Calculations on the second transition state in the aqueous oxidation of the Si-Sb bond of SiH2(OH)-SbH2 (a cluster model of antimony-doped silicon) by HO2⁻ (3 further explicit waters, etchant at 1 mol/L, multistep oxidation; at this point: Sb-O forms, Si-Sb breaks and O-O breaks) with ωB97M-V/SMD//B3LYP-D4 yield a Wiberg bond order between the central Si and the leaving Sb of 0.48, an IAO atomic charge at the Si centre of 1.14 e and a leaving-antimony IAO charge of -0.16 e.